Task: estimate the r²SCAN+U result for MgNiMnO(PO4)2 (space group Pnma, No. 62).
Answer: calculated direct gap E_g^dir 1.07 eV

Q: What does r²SCAN shifted to the HSE06 gap + spin-orbit coupling give for KUO3Br (space group Cmcm, No. 63)?
A: The threshold energy for direct absorption of 1 per micrometer is 3.22 eV, the calculated onset–gap separation (E_onset − E_gap) is 0.05 eV, the threshold energy for direct absorption of 10 per micrometer is 3.59 eV, the coefficient of direct absorption for 589 nm light is 0.00 per μm and the ideal solar cell efficiency for a 0.5 μm thick absorber with direct absorption only is 2.5 %.